Computed values

HSE06 gives C on Si's site near the interface of nitrided SiO2 on the polar faces of 4H-SiC (5.8 Å into the 4H-SiC from interface 1, the Si face, (0001), of 4H-SiC against nitrided SiO2, at a site bonded to 4 C) (remark: one site in one model; one charge is only metastable; this method missed its lab check) a -1/-2 trap level above the valence band edge of amorphous SiO2 of 5.82 eV and a CTL (-1/-2) depth below the a-SiO2 CBM of 1.65 eV.